Simulation summary

Compound  Symmetry  Case  Method  Result
hexagonal PtAu15  P-6m2  neutral antisite Pt on the Au sublattice (site 5 of 5), supercell of 32 atoms  BEEF-vdW  DOS near EF (about ±0.4 eV) 0.338 states/eV per atom
monoclinic Ca3Ag2F8  P2/m  -  GGA-PBEsol  ΔHf -2.9 eV atom⁻¹
tetragonal ordered Mg0.5Zn0.5Te  I-42d  -  HSE  ΔHf -0.8 eV atom⁻¹
(110)-oriented tetragonal Mg4La5Al surface  P4/mmm  5.5 Å slab  r²SCAN+SOC  DOS near EF (about ±0.2 eV) 1.373 states/eV per atom
tetragonal B4CO4  I-4  -  HSE  mean atomic volume 7 A^3/atom
(11-20)-oriented rhombohedral ordered MgS0.5Te0.5 surface  R3m  8.5 Å slab  r²SCAN  conduction band minimum below the vacuum level 3.0 eV
tetragonal Pt4Ag5  I4/mmm  Cu incorporated on the Pt sublattice, substituted fraction x = 1/12  PET-OMat-S (machine-learned potential)  energy of substitution -0.2 eV
BaAu2Sn  R-3m  (11-20) surface, 11.9 Å film  r²SCAN  DOS near EF (about ±0.2 eV) 0.407 states/eV per atom
(100)-oriented orthorhombic RbAu2AsS4 surface  I222  9.3 Å slab  HISS  valence band maximum below the vacuum level 6.4 eV
monoclinic HfNb2Se6  C2/m  two-dimensional (2D) nanosheet, 2-layer stack  HISS  DOS near EF (about ±0.2 eV) 0.351 states/eV per atom
tetragonal Sr2CaAu2  P4/mbm  -  GGA-PBEsol  ΔHf -0.6 eV atom⁻¹
monoclinic CoNi2Cu5  Pm  neutral Cu-site vacancy (next to 10 Cu and 2 Ni), 32-atom supercell, elemental reference states  SevenNet-l3i5 (machine-learned potential)  formation energy E_f 1.0 eV
monoclinic KMgAuSe2  P2/c  neutral Mg interstitial, supercell of 30 atoms  RS-DDH  calculated widest gap in the density of states around EF 2.872 eV; calculated energy gap between occupied and unoccupied states 2.872 eV
Fe2NiGa inverse Heusler alloy  -  neutral Fe-site vacancy (next to 4 Fe and 4 Ni), supercell of 32 atoms  GGA-PBEsol  DOS near EF (about ±0.4 eV) 0.751 states/eV per atom; electron spin polarization in an energy window around EF -27.18 %; total spin moment ms of the cell 34.74 Bohr magnetons; highest spin moment of any atom 2.604 Bohr magnetons
(100)-oriented tetragonal GeSc2Te4 surface  I-4m2  8.7 Å slab  r²SCAN  E_surf 0.3 J m-2
Mn3Ni  P63/mmc  -  MEAM (force field)  incompressibility 146 GPa